- cobalt interstitial in amorphous TeO2, mean over cells' lowest sites: DD-PBE0 on r²SCAN geometries (remark: not checked against measurements; a learned potential made the glass) (+3/+2) triple donor level above the valence band 0.90 eV, (+2/0) transition level above the valence band 2.53 eV
- amorphous Ga-Zn mixed oxide with a molar Ga-to-Zn ratio of 2:1, Ga atom (bonded to 4 O; 2.67 Å from the defect) at interstitial H (charge -1; as a hydroxyl; nearest metals Zn at 2.2 Å, Zn at 2.5 Å, Ga at 2.5 Å, Ga at 2.7 Å and Ga at 2.7 Å): r2SCAN (remark: such values missed their lab check; a learned potential made the glass; the structure isn't a minimum in HSE06; metals trap two of the electrons; includes a lasting rearrangement of the glass) ⁷¹Ga C_Q 20.1 MHz, quadrupolar asymmetry 0.13
- amorphous HfAl2O5, one H2 molecule, at one cell's lowest site, centred 1.88 Å from the nearest atom of the undisturbed glass, closest contact H to O 2.10 Å: PBE0-D3(BJ) on r²SCAN+rVV10 geometries (remark: not checked against measurements; a learned potential made the glass; for the intact gas, which may also react with the glass) solution energy (relative to the free gas, negative if bound) 0.49 eV
- Si diffusion along the (10-12)[1-210] symmetric tilt grain boundary in hcp Ru: r2SCAN (remark: this method missed its lab check) segregation energy from the energetically most favorable site in bulk ruthenium (negative if exothermic) -1.07 eV
- one Se atom on free-standing single-layer 1H-WS2 with an opposite-face S divacancy of minimal separation, at the transition state for passing through: RPBE-D3(0) on r²SCAN+rVV10 geometries (remark: bonds of the sheet break open) net spin magnetic moment μ_s 2 μ_B
- dissociation of adsorbed Al(N(CH3)2)2Cl into adsorbed Al(N(CH3)2)2 and Cl on Al-terminated Ni2Al3(10-11): harmonic transition-state theory on RPBE//rev-vdW-DF2 decadic logarithm of the forward rate coefficient in s⁻¹ at 200 °C 6.9, decadic logarithm of the forward rate coefficient in s⁻¹ at 300 °C 8.2, decadic logarithm of the forward rate coefficient in s⁻¹ at 400 °C 9.2, base-10 logarithm of the per-site reverse rate constant in s⁻¹ at 300 °C and unit coverages 10.4, log10 of the reaction probability per gas-surface collision at 300 °C 0.0
- amorphous InGaZnO_x (In/Ga/Zn molar ratio 2/1/3), O atom (bonded to 2 In and 2 Zn; 3.37 Å from the defect) at an O vacancy holding two H (charge +2; as one H on metal and a hydroxyl; the missing O was bonded to 4 In; nearest metals In at 2.2 Å, In at 2.2 Å, In at 2.5 Å, Zn at 3.0 Å and In at 3.1 Å): HSE06 on r²SCAN geometries (remark: such values missed their lab check; a learned potential made the glass; includes a lasting rearrangement of the glass) ¹⁷O C_Q 3.22 MHz
- reaction RhF6* → RhF5* + F* on Si-terminated MnP-type RhSi(011) (axes b < a < c) precovered with 3.8 N(CH3)2 per nm², 1.58 nm² cell: r²SCAN+rVV10//rev-vdW-DF2 (remark: the same calculation in rev-vdW-DF2 missed its lab check on clean surfaces' barriers; the layer rearranges into a higher form than its reference, and a lower one may exist) activation energy from the adsorbed reactant 0.30 eV